DFT results

According to r2SCAN+rVV10, Ca(NH2SO3)2·4H2O (C2/c) has a stiffness matrix element C46 of -0.9 GPa.

At the r2SCAN meta-GGA level, monoclinic ZrGe₂O₆ (C2/c, #15) shows a stiffness matrix element C11 of 139 GPa, a stiffness matrix element C12 of 69.5 GPa, a stiffness matrix element C13 of 39.9 GPa, a stiffness matrix element C22 of 151 GPa, a stiffness matrix element C23 of 54.8 GPa and a stiffness matrix element C33 of 155 GPa.